Relaxed structures from a DFT study of these cases:
- an O vacancy with 2 N in place of 2 O beside it near the interface of amorphous Al2O3 on amorphous InGaZnO4
- an O vacancy near the interface of amorphous Al2O3 on amorphous InGaZnO4

They can include metastable forms and reference structures, such as a clean host or a free molecule. Learned potentials proposed many of the starting structures, and made any amorphous part.

A periodic cell (Al52Ga20In20N2O155Zn20, charge +5, net moment 1 μB), relaxed in r2SCAN:
269
Lattice="11 0 0 0 11 0 0 0 25.6374" pbc="T T T"
Ga 8.303 3.745 0.087
O 7.598 9.498 0.199
O 0.298 9.929 0.23
In 2.635 3.98 0.505
Zn 3.544 0.564 0.683
O 5.732 7.226 0.657
Zn 6.874 0.169 0.792
In 9.427 9.122 1.022
O 9.037 5.223 1.134
Ga 5.723 5.334 1.061
In 3.631 7.56 1.094
O 5.844 3.25 1.157
In 0.044 6.178 1.201
O 1.455 7.755 1.151
O 3.878 5.412 1.378
Zn 0.082 2.917 1.609
O 9.122 3.021 1.643
O 0.272 0.997 1.7
O 3.05 2.203 1.692
O 3.287 9.924 1.719
Zn 1.422 9.655 1.855
O 0.949 4.502 2.203
O 5.748 0.314 2.427
O 8.684 10.658 2.445
O 9.586 7.548 2.496
Ga 5.725 2.159 2.555
O 6.395 5.631 2.853
Zn 8.396 5.875 2.934
Ga 10.274 0.334 3.069
O 4.278 7.777 3.124
Ga 2.816 2.059 3.494
O 0.284 9.751 3.48
Zn 8.804 2.942 3.574
In 4.157 9.96 3.613
O 0.944 6.739 3.698
O 7.106 2.131 3.812
O 4.563 2.749 3.892
Zn 4.899 4.795 3.888
Ga 1.272 4.905 4.002
Ga 10.616 7.991 3.98
In 7.296 10.976 4.147
O 9.302 4.641 4.249
Zn 2.778 7.164 4.184
In 5.99 7.43 4.31
O 1.583 3.048 4.372
O 2.834 0.485 4.468
O 10.011 1.497 4.476
O 3.139 5.256 4.589
O 5.9 9.518 4.636
O 7.892 7.045 4.994
O 2.803 8.858 5.106
Zn 1.405 10.171 5.056
Ga 5.754 2.557 5.457
O 6.12 4.375 5.457
O 8.608 10.087 5.541
Zn 0.115 2.925 5.65
O 10.575 8.164 5.787
O 0.779 4.922 5.931
In 8.186 5.139 5.898
O 6.788 1.176 6.12
O 5.036 6.902 6.146
In 2.734 4.123 6.404
In 9.643 0.554 6.476
O 4.174 2.437 6.55
Zn 2.804 0.973 6.709
Zn 0.199 6.549 6.739
In 8.6 8.277 6.652
O 0.629 10.747 6.742
In 3.744 8.296 6.88
O 9.738 2.606 7.04
O 1.492 2.502 7.152
O 4.139 10.439 7.182
Zn 5.55 5.429 7.33
O 9.311 6.339 7.414
O 1.639 7.691 7.627
O 7.336 4.495 7.706
In 6.289 10.866 7.65
O 7.027 8.908 7.916
Ga 0.681 9.284 7.884
O 3.935 4.541 8.102
In 7.941 2.6 8.224
O 8.366 0.496 8.304
Ga 4.28 2.708 8.5
O 6.002 1.932 8.696
In 0.158 2.997 8.74
O 10.011 9.046 8.71
O 3.211 1.201 9.027
Zn 8.389 5.513 9.009
O 4.068 8.359 8.978
Ga 3.709 10.288 9.03
O 5.899 6.097 9.279
O 1.835 9.851 9.276
O 9.225 3.68 9.604
Zn 2.208 7.598 9.585
In 6.159 8.137 9.628
O 5.448 10.435 9.836
Zn 1.517 0.599 10.015
O 10.711 1.289 9.972
O 1.553 3.887 9.994
In 9.251 10.82 10.054
Ga 9.908 7.839 10.195
Ga 4.655 5.209 10.292
O 8.288 6.925 10.338
O 4.45 3.331 10.416
O 0.46 6.926 10.407
Zn 5.795 1.482 10.527
O 3.203 6.347 10.722
Ga 2.747 3.02 11.182
O 7.848 1.156 11.256
O 9.681 9.296 11.389
In 9.327 2.741 11.538
In 1.079 5.32 11.605
O 2.171 1.35 11.663
O 3.154 9.153 11.721
Zn 4.675 10.277 11.796
Ga 4.178 7.455 11.914
O 5.425 5.791 12.049
Zn 7.508 6.018 12.013
O 5.789 8.502 11.951
O 5.301 0.969 12.309
O 10.993 3.563 12.294
O 7.968 4.135 12.498
O 2.685 4.22 12.557
Ga 7.023 0.786 12.888
O 10.014 1.081 12.977
Ga 0.924 1.238 12.991
O 8.298 7.564 13.22
Ga 9.775 8.779 13.168
Ga 2.196 9.069 13.298
Zn 4.019 5.204 13.403
O 0.542 8.172 13.442
O 3.317 7.2 13.488
O 0.38 5.569 13.65
Ga 6.73 8.416 13.659
O 1.492 10.723 13.891
N 6.942 10.299 14.05
Al 0.11 3.891 14.092
Al 7.914 3.942 14.216
O 6.84 2.303 14.362
O 0.997 2.384 14.392
Al 0.624 6.902 14.699
O 9.552 9.794 14.67
O 9.473 3.474 14.879
O 7.475 5.473 14.983
O 3.176 9.213 14.968
In 9.865 0.841 15.062
O 5.803 7.648 15.162
N 5.962 1.781 15.304
O 4.235 5.677 15.316
Al 3.709 7.519 15.29
Al 2.09 10.453 15.616
O 2.05 6.745 15.678
O 3.174 3.436 15.783
O 10.271 7.207 15.757
Al 6.577 10.974 15.777
Al 5.903 5.803 15.852
O 0.73 4.243 16.011
Al 1.554 2.523 16.108
Al 2.501 5.056 16.094
Al 8.648 6.508 16.095
O 2.434 1.02 16.257
O 8.236 8.27 16.334
Al 9.925 8.941 16.272
O 0.568 9.762 16.336
O 8.191 0.303 16.365
Al 4.708 2.886 16.411
O 10.743 1.856 16.65
Al 9.921 3.536 16.742
O 5.87 4.184 16.721
O 5.646 9.82 16.706
Al 6.595 8.27 16.915
O 8.999 5.098 17.122
O 4.076 7.694 17.242
O 8.168 2.794 17.304
O 6.802 6.446 17.304
Al 7.386 4.316 17.639
O 2.861 10.164 17.607
O 4.478 1.915 17.823
O 2.622 5.24 17.841
Al 4.334 9.347 17.837
Al 8.07 1.173 17.912
Al 1.128 9.63 18.04
Al 2.78 1.064 18.117
O 1.717 2.621 18.058
Al 2.847 6.909 18.334
O 10.243 9.115 18.393
O 10.444 3.526 18.526
O 1.47 7.98 18.492
O 6.601 0.519 18.627
Al 0.041 1.802 18.679
Al 1.282 4.325 18.686
O 6.806 8.53 18.685
O 1.029 0.225 18.818
O 0.219 5.756 18.848
O 9.478 0.841 18.868
Al 7.308 6.824 19.146
Al 9.568 5.066 19.242
Al 10.815 7.443 19.216
O 7.559 4.805 19.316
O 9.053 6.865 19.258
Al 5.241 1.528 19.43
O 4.652 9.386 19.622
Al 9.583 10.262 19.64
O 3.521 0.903 19.814
Al 6.48 9.976 19.819
O 3.549 6.772 19.943
O 6.039 6.44 20.334
O 6.062 2.865 20.388
O 1.977 4.281 20.365
O 0.588 1.928 20.452
O 8.104 10.137 20.504
Al 1.056 0.205 20.733
Al 6.22 4.681 20.786
Al 4.922 7.797 20.756
O 2.179 9.802 20.834
O 5.72 0.404 20.894
O 0.23 7.502 20.934
Al 3.856 10.508 20.945
O 9.855 4.721 20.952
O 10.566 10.304 21.047
Al 3.04 5.519 21.086
Al 1.38 3.039 21.5
O 6.272 8.829 21.462
O 4.466 4.601 21.65
Al 6.644 1.772 21.757
Al 0.149 5.823 21.819
Al 1.751 8.202 21.761
O 3.691 8.286 22.003
Al 7.688 9.612 22.142
O 1.917 6.329 22.17
O 8.303 2.338 22.253
O 7.257 4.869 22.288
Al 8.945 4.191 22.404
O 1.053 0.46 22.544
O 2.763 2.455 22.492
O 0.538 4.033 22.647
O 3.954 10.976 22.75
Al 4.195 3.384 22.918
Al 10.686 10.216 22.855
O 9.142 9.077 22.988
O 7.161 0.13 23.094
O 5.654 2.379 23.125
O 9.884 6.021 23.052
Al 2.525 0.861 23.312
O 0.836 8.846 23.273
O 5.1 6.499 23.596
Al 4.2 7.957 23.638
Al 6.641 5.79 23.68
Al 5.428 10.879 23.745
Al 8.512 1.38 23.766
Al 9.354 7.479 23.777
O 10 0.477 24.148
O 9.364 3.718 24.173
O 7.655 7.169 24.214
O 5.431 9.169 24.225
Al 0.143 3.981 24.329
O 4.1 3.483 24.688
O 2.903 8.112 24.796
O 2.165 0.555 24.971
Al 5.732 2.643 25.034
Al 1.106 8.413 25.015
O 6.712 4.649 25.085
O 7.56 1.979 25.18
O 1.061 5.165 25.25
Al 6.596 8.228 25.174
O 5.244 0.817 25.266
O 0.572 2.588 25.325
O 10.318 7.656 25.269
Al 0.429 0.761 25.45

A periodic cell (Al52Ga20In20N2O155Zn20, charge +6), relaxed in r2SCAN:
269
Lattice="11 0 0 0 11 0 0 0 25.6374" pbc="T T T"
O 7.588 9.488 0.23
O 0.309 9.933 0.236
Ga 8.324 3.73 0.251
In 2.606 3.934 0.521
O 5.689 7.174 0.618
Zn 6.968 0.26 0.689
Zn 3.592 0.525 0.682
O 9.025 5.299 1.028
In 9.437 9.108 1.009
Ga 5.709 5.28 1.051
In 10.995 6.16 1.149
In 3.586 7.505 1.119
O 5.9 3.236 1.186
O 1.424 7.736 1.161
O 3.87 5.358 1.426
O 0.406 0.996 1.743
O 3.151 2.175 1.702
O 9.085 2.761 1.677
Zn 0.003 2.918 1.657
O 3.285 9.892 1.715
Zn 1.419 9.641 1.872
O 0.937 4.504 2.175
O 5.788 0.286 2.347
O 8.753 10.655 2.4
O 9.581 7.553 2.492
Ga 5.677 2.117 2.558
O 6.388 5.64 2.834
Zn 8.403 5.838 2.823
Ga 10.32 0.354 3.051
O 4.259 7.747 3.133
Ga 2.809 2.055 3.489
O 0.288 9.748 3.493
Zn 8.745 2.884 3.568
In 4.135 9.945 3.604
O 0.942 6.744 3.734
Zn 4.86 4.792 3.825
O 7.04 2.043 3.885
O 4.556 2.76 3.905
Ga 1.253 4.905 3.985
Ga 10.601 7.992 3.975
In 7.318 10.883 3.991
O 9.255 4.617 4.173
Zn 2.768 7.16 4.228
O 1.543 3.042 4.315
In 5.987 7.415 4.303
O 2.841 0.494 4.487
O 10.007 1.487 4.47
O 3.123 5.246 4.583
O 5.885 9.521 4.602
O 7.883 7.078 5
O 2.796 8.878 5.101
Zn 1.388 10.19 5.072
O 6.117 4.434 5.414
Ga 5.801 2.59 5.456
O 8.517 10.11 5.525
Zn 0.143 2.891 5.643
In 8.221 5.172 5.848
O 10.534 8.172 5.786
O 0.769 4.922 5.924
O 5.004 6.915 6.129
In 9.585 0.572 6.439
O 6.923 1.43 6.364
In 2.735 4.156 6.417
O 4.211 2.478 6.55
Zn 2.856 1.004 6.663
Zn 0.194 6.562 6.726
In 8.57 8.302 6.652
O 0.567 10.753 6.729
In 3.755 8.341 6.872
O 9.767 2.631 7.022
O 1.527 2.509 7.135
O 4.181 10.482 7.17
Zn 5.556 5.462 7.302
O 9.304 6.341 7.405
O 7.328 4.532 7.637
O 1.628 7.712 7.603
In 6.319 10.925 7.713
O 7.008 8.932 7.912
Ga 0.67 9.303 7.876
In 7.901 2.59 8.12
O 3.948 4.572 8.112
O 8.407 0.486 8.298
Ga 4.278 2.728 8.497
In 0.133 3.007 8.713
O 10.012 9.034 8.717
O 5.995 1.997 8.799
O 3.217 1.227 9.023
Zn 8.355 5.501 8.986
O 4.046 8.377 8.956
Ga 3.712 10.319 9.017
O 5.911 6.122 9.248
O 1.834 9.882 9.255
O 9.161 3.663 9.57
Zn 2.198 7.61 9.557
In 6.131 8.181 9.628
O 5.437 10.435 9.834
Zn 1.536 0.633 10.005
O 10.732 1.319 9.979
O 1.508 3.917 9.98
In 9.322 10.799 10.006
Ga 9.9 7.834 10.208
Ga 4.637 5.248 10.253
O 8.306 6.889 10.327
O 4.399 3.378 10.434
O 0.466 6.945 10.397
Zn 5.741 1.711 10.623
O 3.204 6.385 10.705
O 7.908 1.07 11.171
Ga 2.688 3.065 11.183
O 9.658 9.289 11.4
In 9.305 2.715 11.504
In 1.024 5.346 11.604
O 2.171 1.377 11.672
O 3.16 9.194 11.732
Zn 4.657 10.341 11.78
Ga 4.176 7.493 11.893
O 5.801 8.499 11.894
O 5.418 5.798 12.022
Zn 7.48 6.035 11.976
O 5.387 1.011 12.318
O 10.934 3.593 12.281
O 7.918 4.119 12.477
O 2.635 4.266 12.56
Ga 7.097 0.416 12.658
O 10.015 1.081 12.973
Ga 0.922 1.221 12.999
O 8.294 7.548 13.219
Ga 9.768 8.777 13.183
Ga 2.204 9.072 13.309
Zn 4.008 5.234 13.374
O 0.552 8.166 13.43
O 3.342 7.222 13.482
O 0.347 5.574 13.661
Ga 6.719 8.411 13.654
O 1.506 10.724 13.904
N 6.878 10.244 14.009
Al 0.097 3.89 14.075
Al 7.957 4.05 14.188
O 0.999 2.398 14.377
O 6.826 2.395 14.592
Al 0.624 6.909 14.694
O 9.649 9.778 14.704
O 9.455 3.485 14.878
In 9.814 0.833 15.046
O 7.492 5.514 15.014
O 3.184 9.213 14.983
O 5.81 7.639 15.186
N 5.975 1.844 15.331
O 4.236 5.669 15.307
Al 3.72 7.522 15.29
Al 2.097 10.451 15.624
O 2.053 6.749 15.668
Al 6.57 10.911 15.668
O 3.145 3.442 15.788
O 10.294 7.192 15.787
Al 5.9 5.827 15.863
O 0.709 4.24 16.022
Al 1.53 2.512 16.101
Al 2.473 5.062 16.085
Al 8.664 6.524 16.129
O 8.127 0.357 16.326
O 2.438 1.021 16.265
Al 9.974 8.93 16.282
O 8.27 8.284 16.369
O 0.616 9.729 16.372
Al 4.654 2.952 16.479
O 10.728 1.851 16.636
Al 9.918 3.536 16.743
O 5.859 4.205 16.747
O 5.667 9.823 16.71
Al 6.622 8.282 16.925
O 9.013 5.106 17.153
O 4.074 7.691 17.247
O 8.162 2.807 17.32
O 6.819 6.449 17.324
O 2.886 10.175 17.641
Al 7.386 4.333 17.652
O 2.603 5.238 17.838
Al 4.355 9.345 17.839
Al 8.046 1.173 17.902
O 4.479 1.94 17.855
Al 2.779 1.063 18.126
O 1.707 2.611 18.058
Al 1.159 9.623 18.066
Al 2.855 6.905 18.331
O 10.259 9.107 18.421
O 10.45 3.529 18.53
O 1.477 7.97 18.534
O 6.596 0.526 18.651
Al 0.032 1.792 18.675
Al 1.282 4.306 18.692
O 6.806 8.531 18.701
O 1.03 0.22 18.83
O 9.469 0.828 18.844
O 0.23 5.753 18.916
Al 9.555 5.057 19.245
Al 7.303 6.827 19.165
Al 10.808 7.453 19.218
O 7.565 4.804 19.335
O 9.058 6.865 19.28
Al 5.248 1.543 19.461
O 4.649 9.378 19.633
Al 9.581 10.267 19.649
O 3.498 0.934 19.829
Al 6.478 9.982 19.827
O 3.559 6.756 19.936
O 6.071 2.853 20.437
O 1.988 4.256 20.368
O 6.039 6.43 20.353
O 0.574 1.923 20.455
O 8.103 10.145 20.517
Al 1.07 0.2 20.732
Al 6.228 4.663 20.808
Al 4.924 7.797 20.759
O 2.206 9.796 20.847
O 5.683 0.392 20.887
Al 3.88 10.548 20.935
O 9.841 4.727 20.961
O 0.212 7.494 20.966
Al 3.044 5.506 21.066
O 10.581 10.285 21.053
Al 1.391 3.012 21.508
O 6.271 8.822 21.472
O 4.461 4.621 21.679
Al 6.665 1.707 21.828
Al 0.117 5.774 21.848
Al 1.769 8.231 21.788
O 3.683 8.204 22.034
O 1.873 6.324 22.121
O 8.329 2.36 22.236
Al 7.675 9.642 22.163
O 7.258 4.88 22.308
Al 8.927 4.187 22.404
O 1.067 0.473 22.536
O 2.773 2.459 22.514
O 0.526 4.013 22.647
O 3.953 10.953 22.75
Al 4.202 3.395 22.949
Al 10.683 10.244 22.876
O 7.087 0.141 23.036
O 9.14 9.087 23.001
O 5.672 2.425 23.14
O 9.847 5.962 23.096
Al 2.541 0.854 23.317
O 0.849 8.867 23.274
Al 6.649 5.767 23.719
O 5.082 6.451 23.652
Al 4.199 7.935 23.675
Al 5.427 10.855 23.749
Al 8.733 1.684 23.848
Al 9.33 7.473 23.777
O 10.061 0.539 24.175
O 9.374 3.542 24.193
O 7.635 7.174 24.217
O 5.418 9.146 24.247
Al 0.159 3.953 24.341
O 4.109 3.5 24.718
O 2.887 8.074 24.811
O 2.198 0.546 24.977
Al 5.757 2.655 25.032
Al 1.1 8.416 25.023
O 6.728 4.607 25.094
O 5.247 0.827 25.243
O 7.568 1.968 25.195
O 1.067 5.173 25.213
O 10.328 7.673 25.233
Al 6.593 8.23 25.202
O 0.638 2.604 25.375
Al 0.488 0.766 25.498

A periodic cell (Al52Ga20In20N2O155Zn20, charge +5, net moment 3 μB), relaxed in HSE06:
269
Lattice="11 0 0 0 11 0 0 0 25.6374" pbc="T T T"
O 7.617 9.503 0.202
O 0.34 9.937 0.2
Ga 8.342 3.704 0.287
Zn 6.984 0.306 0.469
In 2.618 3.926 0.537
O 5.721 7.241 0.646
Zn 3.625 0.55 0.656
In 9.472 9.068 0.919
O 9.076 5.248 1.03
Ga 5.734 5.332 1.016
In 3.626 7.501 1.03
In 0.018 6.132 1.089
O 1.469 7.726 1.107
O 5.913 3.222 1.197
O 3.893 5.375 1.389
O 9.045 2.596 1.648
Zn 10.94 2.902 1.605
O 0.487 0.989 1.74
O 3.21 2.175 1.734
Zn 1.494 9.643 1.786
O 3.348 9.985 1.799
O 0.964 4.443 2.147
O 5.989 0.288 2.2
O 9.677 7.509 2.392
O 8.983 10.454 2.465
Ga 5.759 2.071 2.555
O 6.394 5.604 2.798
Zn 8.46 5.755 2.816
Ga 10.495 0.281 3.075
O 4.286 7.769 3.076
Ga 2.833 1.94 3.492
Zn 8.787 2.752 3.54
O 0.479 9.689 3.492
O 1.004 6.65 3.711
In 4.051 9.837 3.735
In 7.42 10.801 3.735
Zn 4.882 4.678 3.757
Ga 10.713 7.947 3.836
Ga 1.301 4.801 3.948
O 7.079 1.916 3.967
O 4.601 2.59 3.967
Zn 2.831 7.059 4.13
In 6.034 7.364 4.15
O 9.285 4.479 4.165
O 1.595 2.943 4.33
O 10.05 1.324 4.521
O 2.864 0.426 4.598
O 3.171 5.144 4.574
O 5.931 9.583 4.589
O 7.921 6.946 4.829
O 2.85 8.692 5.206
Zn 1.419 9.983 5.207
O 6.191 4.315 5.305
Ga 5.833 2.515 5.473
Zn 0.146 2.781 5.618
O 10.504 8.142 5.627
O 8.284 10.137 5.636
In 8.257 5.04 5.81
O 0.776 4.809 5.858
O 5.179 6.953 5.985
In 2.69 4.089 6.444
In 9.612 0.439 6.542
In 8.611 8.105 6.48
O 6.722 1.394 6.597
Zn 0.211 6.494 6.591
Zn 2.996 0.971 6.678
In 6.359 10.327 6.72
O 4.297 2.669 6.824
O 0.529 10.594 6.79
Zn 5.606 5.318 6.935
O 9.779 2.527 7.016
In 3.525 7.687 6.967
O 4.279 10.422 7.048
O 1.604 2.392 7.173
O 9.362 6.219 7.255
O 7.299 4.518 7.646
O 1.492 7.58 7.572
O 3.726 5.463 7.707
O 7.068 8.658 7.728
Ga 0.715 9.193 7.988
In 7.872 2.486 8.15
O 8.524 0.457 8.4
Ga 4.527 2.382 8.682
In 0.142 2.778 8.707
Zn 8.561 5.414 8.917
O 4.211 8.135 8.864
O 10.139 9.096 8.948
Ga 3.998 10.069 8.852
O 3.517 0.92 9.164
O 2.055 9.751 9.163
O 6.209 2.307 9.337
O 9.242 3.559 9.543
Ga 4.027 5.489 9.533
In 6.321 7.939 9.563
O 3.961 3.66 9.901
O 5.786 5.906 9.908
O 5.6 9.98 9.926
O 1.264 3.961 9.995
O 8.271 6.98 10.038
O 10.982 1.164 10.066
In 9.422 10.808 10.144
Zn 1.839 0.334 10.27
Ga 9.826 7.873 10.348
Zn 2.213 8.139 10.336
Zn 6.227 0.764 10.371
O 0.467 7.181 10.701
O 3.116 6.431 10.85
Ga 2.6 3.145 11.034
O 8.034 0.985 11.389
Zn 6.477 4.908 11.403
In 9.414 2.799 11.511
In 1.109 5.461 11.564
O 9.454 9.233 11.619
O 2.213 1.518 11.731
O 2.771 9.526 11.687
Zn 4.664 9.867 11.8
O 5.625 8.07 12.129
O 5.357 0.615 12.168
O 7.844 3.974 12.309
Ga 4.262 6.713 12.35
O 10.622 4.277 12.389
O 2.571 4.236 12.49
O 5.213 5.242 12.832
Ga 6.992 0.617 12.887
O 10.178 1.373 12.984
Ga 1.074 1.356 13.126
Ga 9.724 8.813 13.411
Ga 2.178 9.152 13.389
O 3.136 7.456 13.547
O 0.488 8.232 13.642
Ga 6.709 8.184 13.643
Zn 3.896 4.154 13.893
O 8.414 7.524 13.919
Al 7.899 4.037 14.038
N 7.014 10.105 13.999
O 1.441 10.828 14.019
O 6.813 2.391 14.148
Al 0.04 4.096 14.072
N 5.578 2.612 14.421
O 0.986 2.662 14.414
O 0.977 5.559 14.371
O 9.443 3.656 14.827
O 9.524 9.994 14.823
O 7.292 5.38 14.938
In 9.818 1.045 15.032
Al 0.632 7.158 15.03
O 3.184 9.359 15.059
O 5.699 7.636 15.16
O 4.007 5.798 15.332
Al 3.684 7.645 15.322
O 3.014 3.614 15.735
Al 5.739 5.825 15.722
Al 2.087 10.566 15.721
Al 7.202 10.232 15.849
Al 2.19 5.255 15.896
Al 8.491 6.661 15.855
O 10.149 7.418 15.928
O 2.026 7.07 16.119
Al 1.42 2.634 16.189
O 8.115 0.608 16.279
O 2.341 1.162 16.32
O 8.022 8.711 16.423
O 0.592 9.802 16.411
O 0.652 4.329 16.495
Al 9.896 9.117 16.469
O 10.655 1.994 16.633
O 5.705 9.852 16.724
Al 9.816 3.686 16.779
O 5.638 4.438 16.905
O 8.967 5.275 16.986
O 6.897 6.511 17.128
Al 6.349 8.185 17.053
Al 4.038 3.803 17.2
O 8.055 3.004 17.274
O 4.221 7.819 17.286
Al 7.322 4.579 17.541
O 2.848 10.301 17.633
O 2.804 5.165 17.751
Al 4.345 9.526 17.821
Al 7.901 1.375 17.865
O 4.278 2.326 18.055
O 1.622 2.674 18.122
Al 1.143 9.713 18.107
Al 2.714 1.199 18.173
Al 2.83 6.977 18.183
O 10.198 9.217 18.405
Al 1.155 4.397 18.528
O 6.479 0.642 18.619
O 10.306 3.608 18.579
O 1.482 8.076 18.577
Al 10.927 1.896 18.729
O 0.935 0.303 18.844
O 9.347 0.952 18.802
O 0.21 5.867 18.776
O 6.699 8.489 18.783
Al 9.534 5.174 19.233
Al 10.81 7.528 19.241
O 7.556 4.963 19.263
Al 7.339 6.878 19.285
O 9.067 6.972 19.316
Al 5.178 1.664 19.494
O 4.602 9.489 19.608
Al 9.53 10.406 19.629
O 3.441 0.964 19.843
O 3.55 6.8 19.817
Al 6.408 10.074 19.835
O 1.916 4.358 20.262
O 6.094 2.937 20.438
O 6.023 6.473 20.41
O 0.513 1.99 20.479
O 8.05 10.215 20.466
Al 1.019 0.271 20.746
Al 4.899 7.859 20.678
Al 6.184 4.721 20.847
O 2.134 9.849 20.821
O 5.648 0.494 20.886
O 9.848 4.828 20.931
Al 3.81 10.572 20.93
Al 3.006 5.579 20.982
O 0.185 7.558 20.962
O 10.504 10.404 21.048
Al 1.377 3.126 21.436
O 6.226 8.912 21.439
O 4.406 4.658 21.621
Al 1.732 8.248 21.737
Al 6.667 1.785 21.822
Al 0.135 5.868 21.811
O 3.672 8.275 21.957
O 1.899 6.363 22.106
Al 7.651 9.702 22.121
O 8.341 2.426 22.216
O 7.266 4.928 22.309
Al 8.964 4.284 22.387
O 1.044 0.505 22.545
O 2.737 2.529 22.477
O 0.508 4.066 22.616
O 3.908 0.003 22.72
Al 4.167 3.466 22.925
Al 10.663 10.276 22.857
O 7.06 0.189 22.995
O 9.108 9.125 22.968
O 5.655 2.518 23.11
O 9.847 5.993 23.072
O 0.833 8.9 23.241
Al 2.517 0.925 23.294
O 5.097 6.5 23.64
Al 4.209 7.964 23.592
Al 6.643 5.803 23.722
Al 9.328 7.506 23.729
Al 5.4 10.887 23.671
Al 8.784 1.78 23.816
O 10.048 0.566 24.174
O 9.397 3.576 24.188
O 7.647 7.199 24.215
O 5.42 9.188 24.203
Al 0.182 3.963 24.311
O 4.086 3.523 24.705
O 2.914 8.129 24.761
O 2.218 0.59 24.96
Al 5.751 2.709 24.996
Al 1.12 8.428 24.964
O 7.56 2.019 25.115
O 6.716 4.631 25.104
O 5.235 0.869 25.161
O 1.103 5.153 25.202
O 10.361 7.678 25.172
Al 6.584 8.261 25.167
O 0.631 2.605 25.354
Al 0.506 0.774 25.475
